DFT results

- K2MgNp2S6 in C2/m: r²SCAN+rVV10 maximum spin moment within an atomic sphere 2.93 Bohr magnetons
- Sr<sub>2</sub>CuO<sub>2</sub>Cl in R-3m, No. 166: r2SCAN pressure coefficient of the band gap dE_g/dP 55.8 meV/GPa, theoretical band gap volume deformation potential -3.11 eV, theoretical V(∂E<sub>g</sub>^dir/∂V) 0.13 eV, bulk modulus B 55.7 GPa